Calculated properties

We ran PBEsol on rescaled r²SCAN geometries on a pair of substitutional ruthenium atoms on the Cu sublattice of copper (Fm-3m) (108-site supercell, 4.39 Å apart, on lattice sites 4.37 Å apart, sharing 2 host neighbours) (remark: the same calculation in r2SCAN missed its lab check on indium's pairs in Cu and Ag; the interaction reaches far, so further shells and periodic images may matter) and found that its binding energy Eb (positive values indicate an attractive interaction) is -0.080 eV.